Calculations on the (110) AuIn2 surface (Fm-3m, cubic) (6.9 Å slab) with DFT-PBEsol yield a surface formation energy of 0.7 J/m^2.
Calculations on the (100) t-hafnium(IV) oxide surface (21.6 Å slab) with PW91 (remark: doubtful: it includes the strain energy of another functional's geometry) yield a surface formation energy of 1.4 J/m^2.
With DFT (LDA), we obtain for the (11-20) surface of YAlN2 (R-3m) (9.6 Å film) (remark: doubtful: it includes the strain energy of another functional's geometry) a surface formation energy of 2.1 J/m^2.
Calculations on the (110) BaMnAu2 surface (P4/mmm, tetragonal) (7.3 Å slab) with MACE-MPA-0 (machine-learned potential) yield a surface formation energy of 0.2 J/m^2.